With Tersoff (force field), we obtain for GeSi₅ (space group P3̄m1) (uniaxially strained by +2% along [0001], zero transverse strain) a lowest q = 0 optical phonon frequency ν_opt (minus sign if imaginary) of 65.09 1/cm.
Calculations on Ba3Bi2O7 (space group I4/mmm) with LDA (remark: doubtful: it includes the strain energy of another functional's geometry) yield an E_form of -2.37 eV per atom.
Calculations on Ba₂HgP₂ (space group Cmc2₁) with PET-OMAD-S (machine-learned potential) yield a B_0 of 37 GPa.
Calculations on La4SnSe3 (space group I4/mmm) (-2.25% uniaxial strain along [110]) with r²SCAN yield a V/N of 30.1 A^3/atom.